DFT results

| Formula | System | Theory | Remark | avg. bond length (stretching bonds) [Å] |
|---|---|---|---|---|
| hydroxylated α-cristobalite SiO2(101) (single silanols, 4.9 OH/nm²) | band of the Si-O stretch of OH bonded to Si (2 modes per cell) at the reacting site after the step O-MoCl4* + H2O → O-MoCl3(OH)* + HCl (earlier: MoCl5 binds at O-H and loses Cl as HCl), in-plane cell area of 1.6 nm² | PBEsol | the product may have lower forms | 1.642 |
| β-Si3N4(0001) covered with NH2 (6.0 nm⁻²) and NH (6.0 nm⁻²) | band of the N-H stretch of hydrogen-bonded NH bonded to two Si (the lower in wavenumber of 2 such; one mode per cell) at the reacting site after the step N-H* + SiHCl3 → N-SiHCl2* + HCl, in-plane cell area of 1.5 nm² | rev-vdW-DF2 | the product may have lower forms | 1.041 |
| otherwise H-saturated Si(110) surface | band of the Si-H stretch of SiH bonded to Ge and two Si (2 modes per cell) at the reacting site after the step Si2H6(g) → Si2H5* + H* (at two bonded surface atoms (bare Si and bare Ge)), in-plane cell area of 1.3 nm² | PBEsol | the product may have lower forms | 1.509 |